With HISS, we obtain for an O vacancy holding one H in amorphous In-Nb oxide (In:Nb = 5:1) (remark: a learned potential made the glass; not checked against measurements) a site-to-site standard deviation of the H incorporation energy into the vacancy from H2 gas, per H, q = 0 (empty) and q = +1 (filled), EF at the CBM of 0.38 eV and a site-to-site standard deviation of the H incorporation energy into the vacancy from H2 gas, per H, q = +2 (empty) and q = +1 (filled), EF at the CBM of 0.28 eV.